Calculated properties

Mo$_{2}$PtSe$_{2}$Te$_{4}$ (P-6m2, hexagonal), +1% isotropic strain within the (0001) plane by MS-PBEl => density of states N(E) averaged over approximately E$_{F}$ ± 0.2 eV 0.354 states/eV per atom
NbC (niobium monocarbide) (F-43m, cubic) by RPA@r2SCAN => formation energy per atom 0.0 eV per atom [observed: NbC (Fm-3m): formation enthalpy = -140.7 kJ/mol (298 K)]
Pt$_{3}$PdCo$_{4}$ (Cm, monoclinic) by DFT (PBEsol) => density of states N(E) averaged over approximately E$_{F}$ ± 0.2 eV 0.948 states/eV per atom, spin polarization P close to the Fermi level -70.14 %, maximum local spin moment 1.903 μB
ReUB$_{4}$ (Cmmm, orthorhombic) by DFT (PBEsol) (remark: doubtful: the average over energy may be far from the value at the Fermi level itself, and can even change the other way) => density of states N(E) averaged over approximately E$_{F}$ ± 0.4 eV 0.695 states/eV per atom
Lu$_{3}$C$_{2}$ (P-3m1, trigonal) by hybrid DFT (HSE06) => K$_{0}$ 62 GPa
Fe$_{3}$Mn (P4/mmm, tetragonal) by PBEsol+DMFT => maximum long-time d-shell magnetic moment in the paramagnetic phase 1.794 μB, max. instantaneous d moment 2.598 μB
W3TaSi8 (Cmmm) by TPSS => density of states N(E) averaged over approximately E$_{F}$ ± 0.4 eV 0.206 states/eV per atom
Ir$_{4}$Fe$_{5}$ (I4/mmm, tetragonal), [110], [001] shear strain component = +3.6% by PBEsol+DMFT (remark: not the ground state) => maximum long-time d-shell magnetic moment in the paramagnetic phase 1.116 μB, max. instantaneous d moment 2.106 μB, quasiparticle mass enhancement 1/Z 2.105
Lu$_{2}$C$_{2}$N$_{4}$O (C2/c, monoclinic), -1.5% isotropic strain within the (001) plane by hybrid DFT (HSE06) => lattice constant a 12.46 Å, b-axis lattice constant 5.697 Å, c 5.809 Å, theoretical density 7.388 g/cm³, mean nearest-neighbour (NN) spacing 1.562 Å, shortest N–X distance (X in the first shell) 1.218 Å
Ge (germanium) (C2/m, monoclinic) by DFT (LDA) (remark: without LO-TO splitting) => top zone-centre optical mode 308 cm-1 [observed: Ge (diamond, Fd-3m): highest zone-centre phonon = 300.7 cm⁻¹ (single crystal, 298 K, Raman scattering)]
PbSi5Ge6 (P3m1) by BEEF-vdW => density of states N(E) averaged over approximately E$_{F}$ ± 0.4 eV 0.173 states/eV per atom
MoMn3Se4 (P-43m) by MACE-MPA-0 (machine-learned potential) => speed of sound (longitudinal, polycrystalline) 2.301 km/s, transverse sound velocity v$_{t}$ of the polycrystalline aggregate 1.148 km/s, Debye temperature (elastic) 135.1 K
MoNbTe$_{4}$ (R3m, rhombohedral), pressurized to 1.5 GPa by hybrid DFT (HSE06) => computed bandgap energy 0.0 eV
CdBaO$_{2}$ (P4/nmm, tetragonal), in the BaZnO$_{2}$ lattice by DFT (r2SCAN) => mean nearest-neighbour (NN) spacing 2.171 Å, average of the 5 shortest interatomic distances from the Cd site 2.138 Å
AlZn$_{2}$AgSe$_{4}$ (Pm, monoclinic) by DFT (PBEsol) => lowest optical phonon frequency at Γ (imaginary shown as negative) 13.09 cm-1
GaHf$_{4}$O$_{8}$ (F-43m, cubic), -0.5% isotropic strain within the (001) plane by hybrid DFT (HSE06) => cell volume per atom 15 A^3/atom
C$_{4}$H$_{10}$Se (P2$_{1}$, monoclinic) by HSE06+D3(BJ) => cell volume per atom 9 A^3/atom
ordered Rb$_{0.5}$K$_{0.5}$Cu$_{2}$Cl$_{2}$I (Pm, monoclinic), +1.5% isotropic strain within the (100) plane by optB88-vdW (remark: doubtful) => reciprocal of the direction-averaged inverse hole effective mass 3.198 mₑ
GaCuSr (P6$_{3}$/mmc, hexagonal) by vdW-DF-C09 => K$_{0}$ 51 GPa
MgMoTiC (P6$_{3}$mc, hexagonal) by PET-OMat-S (machine-learned potential) => cell volume per atom 15 A^3/atom
Al$_{4}$RuNi$_{2}$ (R3m, rhombohedral) by MACE-MPA-0 (machine-learned potential) => arithmetic mean of the Voigt and Reuss shear moduli 53.44 GPa, polycrystalline Young's modulus (Hill) 141.1 GPa, elastic tensor component C$_{11}$ 180.0 GPa, elastic tensor component C$_{12}$ 98.32 GPa, elastic tensor component C$_{13}$ 86.59 GPa, elastic tensor component C$_{33}$ 297.5 GPa
Sn$_{2}$ZrS$_{6}$ (P-31m, trigonal), P-31m chemical order, 67% hetero-pairs by rev-vdW-DF2 => cell volume per atom 23 A^3/atom
AgCu2Ga5 (Cm) by DFT (PBEsol) => formation energy per atom 0.0 eV per atom
Au2GeSe3 (Cm) by N12-SX => computed bandgap energy 0.0 eV
Ir8Ni (I4/mmm), +1.5% uniaxial strain along [100], other dimensions held by PET-OMat-S (machine-learned potential) => strain energy per atom 5.382 meV atom⁻¹, longitudinal stress in uniaxial tension (+) or compression (−) 7.850 GPa
Ru$_{8}$Ta (I4/mmm, tetragonal) by DFT (PBEsol) => cell volume per atom 14 A^3/atom
ordered Li$_{0.5}$Na$_{0.5}$TaS$_{3}$ (Amm2, orthorhombic) by LAK => computed E$_{g}$ (direct) 2.032 eV
Au$_{5}$Ta (P4/mmm, tetragonal) by EAM (force field) (remark: doubtful: it relaxed to a cell whose proportions differ from the given one's by over 8%) => cell volume per atom 17 A^3/atom
Sb$_{8}$O$_{8}$Te$_{3}$S (P4/mmm, tetragonal) by hybrid DFT (HSE06) => computed bandgap energy 0.0 eV
Sr2Mg2SiGe (Pmma) by DFT (PBEsol) => density of states N(E) averaged over approximately E$_{F}$ ± 0.4 eV 0.167 states/eV per atom, relative energy vs. P4mm ordering -0.044 meV atom⁻¹
Sr3In2O6 (I4/mmm), -0.75% biaxial strain in the (001) plane by DFT (PBEsol) => reciprocal of the direction-averaged inverse hole effective mass 0.886 mₑ, strain energy per atom 1.439 meV atom⁻¹, average in-plane stress (σ$_{xx}$ + σ$_{yy}$)/2 (tensile > 0) -1.808 GPa
Cu$_{3}$Ni$_{2}$Ru (Pm, monoclinic), +1% isotropic strain within the (010) plane by DFT (PBEsol) => computed bandgap energy 0.0 eV